Simulation summary

| Formula | Symmetry | Case | Method | Remark | Result |
|---|---|---|---|---|---|
| adsorbed HfF4 on the hydroxylated (-111) surface of monoclinic HfO2, with 2.3 terminal and 2.3 bridging OH groups per nm² | - | coverage 0.76 per nm², intact | r2SCAN+rVV10 | - | adsorbate net charge from Bader analysis -0.12 e; vacuum level shift ΔE_vac due to adsorption 0.80 eV |
| bixbyite In2O3 | - | H–Si complex (H(i)–Si(In)), charge +2, C1 symmetry, local vibrational mode: the 7th highest of 7, mainly a stretch of O-Si | DFT-r2SCAN | its lab check passed, but had no case like this | Δω_harm (²⁸Si→³⁰Si at defect Si) -5.4 cm^-1 |
| the gas-phase reaction IrCp(CO)(SMe2) → IrCp(SMe2) + CO | - | - | a collision-limit estimate on ωB97M(2)//PBE0-D3(BJ) | not checked against measurements; a ground state's spin is unsure | maximum possible log10 k∞ at 200 °C, k∞ in s⁻¹ -12.5; maximum possible log10 k∞ at 300 °C, k∞ in s⁻¹ -7.1; maximum possible log10 k∞ at 400 °C, k∞ in s⁻¹ -3.2 |
| wurtzite GaN | P63mc | Al on Ga's site next to a vacancy of Ga, charge 0, spin 3/2, about Cs symmetry, nucleus: Ga with 4 N at 1.92 to 1.96 Å, 1.92 Å from the atom with the most spin, mean of 2 alike, the higher in isotropic coupling's size of 2 such | r2SCAN on HSE06 geometries | the isotropic part lacks core polarization; in a test radical the isotropic part was over 25% off the all-electron value | gallium-69 contact hyperfine constant -32.8 MHz; axial hyperfine coupling constant b of ⁶⁹Ga (with A∥ = a + 2b) -0.38 MHz |
| β-Si3N4 | P6_3/m | In atom occupying a Si lattice site, charge -3, In relaxed off the site, like an interstitial beside a vacancy, no free-carrier scattering, 1e20 defects/cm³, averaged over directions | r2SCAN + T-matrix and Boltzmann transport | this method missed its lab check on dopants that give free carriers; this method makes the pure crystal's conductivity far too high | lattice thermal conductivity at 300 K with defect scattering from the mass difference only 87.7 W/(m·K) |
| Si-terminated bare CoSi2(111) surface (outermost trilayer Si-Co-Si) | - | surface Co atom (bonded to 7 Si, and to C of the adsorbate; 0.2 Å below the adsorbate-free surface's top heavy atom) beside intact adsorbed Mo(CO)6, coverage 0.91 per nm² | r2SCAN on r2SCAN+rVV10 geometries | at best metastable, as a reacted form is lower | initial-state Bader charge of Co (no core hole) -0.60 e; final-state Bader charge of Co, including the core-hole charge -0.43 e |
| the reaction H2* → 2 H* on Al-terminated RuAl(100) precovered with 7.4 Al per nm² | - | 1.07 nm² cell | RPBE//rev-vdW-DF2 | - | reverse E_a relative to isolated adsorbed products 0.48 eV; saddle-point energy with respect to the gaseous reactant 0.83 eV; coverage-induced shift of the transition-state energy from its clean-surface value, both relative to the gas phase -0.16 eV |
| Ir(111), with a quarter layer of O in fcc hollows (2×2) | - | surface Ir atom (bonded to 9 Ir, and to Cl of the adsorbate; 1.2 Å below the adsorbate-free surface's top heavy atom) beside reacted AlMeCl2 (split into AlCl2 (on Ir and O) and CH3 (on O)), coverage 0.98 per nm² | r2SCAN ΔSCF on r2SCAN+rVV10 geometries | its lab check passed, but had no case like this; other products may be lower | binding energy E_b of the iridium 4f7/2 level with respect to the Fermi energy after calibration to one experimental line 60.44 eV; Ir 4f7/2 binding energy shift relative to the substrate peak -0.37 eV; initial-state part of BE(Ir 4f7/2) − BE(substrate Ir 4f7/2) -0.41 eV; core-hole screening contribution to the Ir 4f7/2 BE shift relative to the substrate signal 0.04 eV |
| amorphous HfO2/amorphous Al2O3 heterostructure | - | O vacancy (charge 0; 1.9 Å into the amorphous Al2O3 from the interface; nearest its centre are Al at 1.5 Å, Al at 1.8 Å and Al at 2.2 Å) in a stack | PBEsol on HSE06 geometries | atoms' shifts narrowly missed their lab check; one small model of the interface | initial-state Al 2p XPS shift produced by the defect at a single atomic site 1.5 Å from its center -0.23 eV; initial-state Al 2p XPS shift produced by the defect at a single atomic site 1.8 Å from its center -0.23 eV; initial-state Al 2p XPS shift produced by the defect at a single atomic site 2.2 Å from its center 0.02 eV; initial-state O 1s XPS shift produced by the defect at a single atomic site 2.3 Å from its center 0.23 eV; initial-state Hf 4f XPS shift produced by the defect at a single atomic site 2.4 Å from its center -0.15 eV; defect-induced O 1s XPS binding energy shift in the initial-state approximation for the one atom of the lower-valued of 2 types located 2.4 Å from the center of the defect 0.10 eV |
| reaction cyclo[CCHCHCHCH]* → CHCHCHCCH* on Si-terminated MnP-type RhSi(011) (axes b < a < c) | - | - | rev-vdW-DF2 | - | TS bond distance of the cleaving C–C bond 2.27 angstrom; modulus of the imaginary harmonic frequency of the transition structure on a rigid slab 299 cm^-1; net charge on the adsorbate at the saddle point (Bader partitioning) -1.24 e; zero-point energy correction to the forward activation energy -0.08 eV |
| ZrAl | Cmcm | hop of a host Al atom into an adjacent Al vacancy, 3.37 Å jump with fractional vector 1, 0, 0 | DFT-PBEsol | not checked against measurements; not relaxed in its magnetic state | migration energy E_m 1.93 eV |
| molecule of H2 occupying an interstice in an amorphous oxide of Ga and Zn in the atomic ratio 1:1 | - | mean over sites beside voids, Fermi level at the conduction band minimum, against H2 gas | HSE06 (relaxed in HSE06) | a learned potential made the glass; not checked against measurements | defect formation energy ΔE_f (charge state 0, H2 not dissociated) 0.23 eV |